Calculated properties

We ran r²SCAN+rVV10 on Na2Te2O5 (sodium ditellurite) (C2/c) and found that its theoretical density is 4.78 g/cm3, its formation energy with respect to competing phases is -1 meV/atom and its cohesive energy of the solid is 3.88 eV per atom. In the lab, Na2Te2O5 (amorphous) shows a density of 4.2 g/cm³.
We ran rev-vdW-DF2 on IMoTe (F-43m) and found that its theoretical density is 7.23 g/cm3 and its formation energy with respect to competing phases is 85 meV/atom.
When Ag9Ge2IO8 (C2/m) is calculated with r2SCAN meta-GGA, the theoretical density is 6.86 g/cm3, the formation energy with respect to competing phases is 11 meV/atom, the cohesive energy of the solid is 3.54 eV per atom and the DOS at the Fermi level is 0.04 per eV per atom.
We ran DFT (PBE) on MoRu5H2 (Cm) and found that its theoretical density is 11.31 g/cm3, its formation energy with respect to competing phases is 42 meV/atom, its cohesive energy of the solid is 5.58 eV per atom and its DOS at the Fermi level is 0.72 per eV per atom.
When strontium bismuth telluride (SrBi4Te4) (P-3m1) is calculated with r²SCAN+rVV10, the theoretical density is 7.46 g/cm3, the formation energy with respect to competing phases is 40 meV/atom, the cohesive energy of the solid is 3.03 eV per atom and the DOS at the Fermi level is 0.02 per eV per atom.
When N3O6Ti7 (P-6) (NM calculation) is calculated with DFT (PBE), the theoretical density is 5.07 g/cm3, the cohesive energy of the solid is 6.70 eV per atom and the DOS at the Fermi level is 0.41 per eV per atom.
We ran r2SCAN meta-GGA on titanium mercury thallium nitride (Ti6HgTlN2) (Fm-3m) and found that its theoretical density is 8.19 g/cm3, its formation energy with respect to competing phases is 12 meV/atom, its cohesive energy of the solid is 4.94 eV per atom and its DOS at the Fermi level is 0.44 per eV per atom.
When silver manganese chloride (AgMnCl3) (Pm-3m) is calculated with r²SCAN+U+rVV10, the theoretical density is 3.82 g/cm3 and the formation energy with respect to competing phases is 256 meV/atom.
We ran r²SCAN+rVV10 on magnesium indium bromide (MgInBr3) (Pnma) and found that its theoretical density is 4.47 g/cm3, its formation energy with respect to competing phases is 4 meV/atom and its cohesive energy of the solid is 3.10 eV per atom.
We ran r²SCAN+U on potassium calcium manganese chloride (K2CaMnCl6) (R-3) and found that its theoretical density is 2.20 g/cm3 and its formation energy with respect to competing phases is 34 meV/atom.
When iron nickel beryllium silicide (FeNi3Be3Si) (R3) is calculated with DFT (PBEsol), the theoretical density is 6.30 g/cm3 and the DOS at the Fermi level is 0.46 per eV per atom.
When the Y-Ni-Sn compound YNiSn (Pnma) is calculated with r2SCAN meta-GGA, the theoretical density is 7.28 g/cm3, the formation energy with respect to competing phases is -41 meV/atom, the cohesive energy of the solid is 4.72 eV per atom and the DOS at the Fermi level is 0.52 per eV per atom.